Q: What does GGA-PBEsol give for the (001) face of galena (lead sulfide) in Fm-3m (thickness t = 11.8 Å)?
A: The average nearest-neighbour interatomic distance is 2.720 angstrom, the height difference between the highest and lowest nuclei in the film is 8.748 angstrom and the shortest interatomic distance d_min is 2.713 angstrom.

Q: What does GGA-PBEsol give for the (010) surface of Mn2FeCo in Immm (3.9 Å film) (remark: doubtful)?
A: The average nearest-neighbour interatomic distance is 2.275 angstrom, the height difference between the highest and lowest nuclei in the film is 2.676 angstrom and the shortest interatomic distance d_min is 2.162 angstrom.

Q: What does GGA-PBEsol give for the (001) surface of BaNi2As2 in C2/m (3.9 Å film)?
A: The average nearest-neighbour interatomic distance is 2.432 angstrom, the height difference between the highest and lowest nuclei in the film is 2.837 angstrom and the shortest interatomic distance d_min is 2.267 angstrom.

Task: estimate the GGA-PBE result for the (110) surface of In in Fm-3m (11.8 Å film) (remark: doubtful).
Answer: average nearest-neighbour interatomic distance 3.295 angstrom and shortest interatomic distance d_min 3.264 angstrom

Task: estimate the GGA-PBE result for the (010) surface of TiVO4 in Pmn21 (3.7 Å film).
Answer: average nearest-neighbour interatomic distance 1.820 angstrom, height difference between the highest and lowest nuclei in the film 2.329 angstrom and shortest interatomic distance d_min 1.717 angstrom

Q: What does GGA-PBEsol give for the (101) face of NiS (nickel(II) sulfide) in P42/mmc (thickness t = 5.7 Å)?
A: The average nearest-neighbour interatomic distance is 2.124 angstrom, the height difference between the highest and lowest nuclei in the film is 3.545 angstrom and the shortest interatomic distance d_min is 2.096 angstrom.

Q: What does GGA-PBE give for the (11-20) surface of BaCeO2F2 in R3m (4.1 Å film)?
A: The average nearest-neighbour interatomic distance is 2.260 angstrom, the height difference between the highest and lowest nuclei in the film is 2.756 angstrom and the shortest interatomic distance d_min is 2.059 angstrom.

Task: estimate the GGA-PBEsol result for the (11-20) face of ZnGeAs2 (zinc germanium arsenide) in R3m (thickness t = 4.0 Å).
Answer: average nearest-neighbour interatomic distance 2.368 angstrom, height difference between the highest and lowest nuclei in the film 2.842 angstrom and shortest interatomic distance d_min 2.357 angstrom

Q: What does GGA-PBE give for the (001) face of B20 osmium monosilicide (thickness t = 9.6 Å)?
A: The average nearest-neighbour interatomic distance is 2.382 angstrom, the height difference between the highest and lowest nuclei in the film is 8.314 angstrom and the shortest interatomic distance d_min is 2.302 angstrom.

Task: estimate the PBE+D3(BJ) result for a freestanding sheet of HfZrVTe6 in Cm (1L nanosheet).
Answer: average nearest-neighbour interatomic distance 2.803 angstrom, vertical height h between the lowest and highest atoms 3.694 angstrom, lattice constant a 3.778 angstrom and b lattice parameter 19.63 angstrom

Task: estimate the GGA-PBEsol result for the (11-20) face of RuIr in P-6m2 (thickness t = 5.4 Å).
Answer: average nearest-neighbour interatomic distance 2.554 angstrom, height difference between the highest and lowest nuclei in the film 3.837 angstrom and shortest interatomic distance d_min 2.545 angstrom

Task: estimate the GGA-PBE result for the (010) face of ordered PbS0.8Te0.2 in C2/m (thickness t = 4.3 Å).
Answer: average nearest-neighbour interatomic distance 2.756 angstrom, height difference between the highest and lowest nuclei in the film 2.821 angstrom and shortest interatomic distance d_min 2.709 angstrom

Task: estimate the DFT-LDA result for the (111) face of antifluorite sodium telluride (thickness t = 4.1 Å).
Answer: average nearest-neighbour interatomic distance 3.048 angstrom, height difference between the highest and lowest nuclei in the film 1.857 angstrom and shortest interatomic distance d_min 3.048 angstrom

Task: estimate the PBE+D3(BJ) result for a freestanding sheet of ordered SnS1.5Se0.5 in Pmc21 (1L nanosheet).
Answer: average nearest-neighbour interatomic distance 2.606 angstrom, vertical height h between the lowest and highest atoms 3.118 angstrom, lattice constant a 3.705 angstrom and b lattice parameter 6.408 angstrom

Q: What does GGA-PBEsol give for the (110) face of SrCu2N2 in P2/m (thickness t = 7.5 Å)?
A: The average nearest-neighbour interatomic distance is 1.981 angstrom, the height difference between the highest and lowest nuclei in the film is 5.315 angstrom and the shortest interatomic distance d_min is 1.806 angstrom.

Task: estimate the GGA-PBE result for the (100) face of MoCoSi in Pnma (thickness t = 9.1 Å).
Answer: average nearest-neighbour interatomic distance 2.347 angstrom, height difference between the highest and lowest nuclei in the film 8.724 angstrom and shortest interatomic distance d_min 2.222 angstrom

Task: estimate the GGA-PBEsol result for the (001) surface of rock-salt TaC in Fm-3m (11.1 Å film).
Answer: average nearest-neighbour interatomic distance 2.173 angstrom, height difference between the highest and lowest nuclei in the film 9.041 angstrom and shortest interatomic distance d_min 2.097 angstrom

Q: What does GGA-PBEsol give for the (010) face of HfWO4 in Pmmm (thickness t = 10.3 Å)?
A: The average nearest-neighbour interatomic distance is 1.972 angstrom, the height difference between the highest and lowest nuclei in the film is 9.234 angstrom and the shortest interatomic distance d_min is 1.884 angstrom.

Task: estimate the GGA-PBE result for the (0001) face of beta-silicon nitride (thickness t = 4.4 Å).
Answer: average nearest-neighbour interatomic distance 1.675 angstrom, height difference between the highest and lowest nuclei in the film 3.604 angstrom and shortest interatomic distance d_min 1.617 angstrom

Q: What does r²SCAN give for the (0001) face of epsilon-lutetium sulfide (thickness t = 9.0 Å)?
A: The average nearest-neighbour interatomic distance is 2.623 angstrom, the height difference between the highest and lowest nuclei in the film is 6.096 angstrom and the shortest interatomic distance d_min is 2.557 angstrom.

Task: estimate the GGA-PBEsol result for a freestanding sheet of In2GaSe2S.
Answer: average nearest-neighbour interatomic distance 2.492 angstrom, vertical height h between the lowest and highest atoms 5.299 angstrom, lattice constant a 3.850 angstrom, b lattice parameter 20.04 angstrom, average distance from In to its 4 nearest neighbors 2.601 angstrom and average distance from Ga to its 4 nearest neighbors 2.509 angstrom

Q: What does DFT-LDA give for the (100) face of Ag2PdSn in Pmmn (thickness t = 7.0 Å)?
A: The average nearest-neighbour interatomic distance is 2.741 angstrom, the height difference between the highest and lowest nuclei in the film is 4.805 angstrom and the shortest interatomic distance d_min is 2.674 angstrom.

Task: estimate the GGA-PBEsol result for the (010) surface of PbCrO4 in Cmmm (10.1 Å film).
Answer: average nearest-neighbour interatomic distance 1.947 angstrom, height difference between the highest and lowest nuclei in the film 8.943 angstrom and shortest interatomic distance d_min 1.831 angstrom

Task: estimate the GGA-PBEsol result for the (11-20) surface of B2NP in R3m (5.8 Å film).
Answer: average nearest-neighbour interatomic distance 1.572 angstrom, height difference between the highest and lowest nuclei in the film 5.456 angstrom and shortest interatomic distance d_min 1.433 angstrom